Calculated properties

formula & case & functional & remark & pK_a at 25 °C \\
\hline
[Ba(NO3)(H2O)8]⁺(aq) = [Ba(NO3)(OH)(H2O)7](aq) + H⁺(aq) & ligand, in any protonation state: nitrate & r2SCAN-D4/SMD//B3LYP-D4 with no outer waters and a literature proton hydration energy & the same calculation in ωB97M-V/SMD missed its lab check; the method's mean absolute error on like measurements is 4.0 log units & 16.7 \\
[Pt(C2H3O2)(H2O)3]⁺(aq) = [Pt(C2H3O2)(OH)(H2O)2](aq) + H⁺(aq) & ligand, in any protonation state: acetate & LC-ωPBE-D3(BJ)/SMD//B3LYP-D4 with no outer waters and a literature proton hydration energy & the same calculation in ωB97M-V/SMD missed its lab check; the method's mean absolute error on like measurements is 4.1 log units & 3.9 \\
the aqueous equilibrium [Ce(C6H5O7)(H2O)6] ⇌ [Ce(C6H5O7)(OH)(H2O)4]⁻ + H2O + H⁺ & ligand, in any protonation state: citrate & LC-ωPBE-D3(BJ)/SMD//B3LYP-D4 with no outer waters and a literature proton hydration energy & the same calculation in ωB97M-V/SMD missed its lab check; the method's mean absolute error on like measurements is 4.1 log units & 12.3 \\
acid dissociation [Ti(C3H3O4)2(OH)2(H2O)] ⇌ [Ti(C3H2O4)2(OH)(H2O)]⁻ + H2O + H⁺ in aqueous solution & ligand, in any protonation state: malonate & PBE0-D3(BJ)/SMD//B3LYP-D4 with 12 explicit outer waters & the same calculation in ωB97M-V/SMD missed its lab check; the method's mean absolute error on like measurements is 2.2 log units & -2.7 \\
the aqueous equilibrium [Mg(C3H2O4)(H2O)4] ⇌ [Mg(C3H2O4)(OH)(H2O)3]⁻ + H⁺ & ligand, in any protonation state: malonate & ωB97M-V/C-PCM//B3LYP-D4 with no outer waters and a literature proton hydration energy & the same calculation in ωB97M-V/SMD missed its lab check & 14.3 \\
H2O uptake by the [TaO(C2H4NO2)(OH)3]⁻ anion in aqueous solution yielding the [TaO(C2H4NO2)(OH)4]²⁻ dianion and H⁺ & ligand, in any protonation state: glycinate & r2SCAN-D4/SMD//B3LYP-D4 with 12 explicit outer waters & the same calculation in ωB97M-V/SMD missed its lab check; the method's mean absolute error on like measurements is 2.6 log units & 10.4 \\
the aqueous equilibrium [Cr(C2H7O7P2)(H2O)5]²⁺ ⇌ [Cr(C2H6O7P2)(H2O)4]⁺ + H2O + H⁺ & ligand, in any protonation state: 1-hydroxyethane-1,1-diphosphonate & PBE0-D3(BJ)/SMD//B3LYP-D4 with 12 explicit outer waters & the same calculation in ωB97M-V/SMD missed its lab check; the method's mean absolute error on like measurements is 2.2 log units & -2.8 \\
formation of the [WO2(C2H3O2)2(OH)(H2O)]⁻ anion by H⁺ release from aqueous [WO2(C2H4O2)2(OH)2] & ligand, in any protonation state: acetate & PBE0-D3(BJ)/SMD//B3LYP-D4 with no outer waters and a literature proton hydration energy & the same calculation in ωB97M-V/SMD missed its lab check; the method's mean absolute error on like measurements is 4.1 log units & 2.3 \\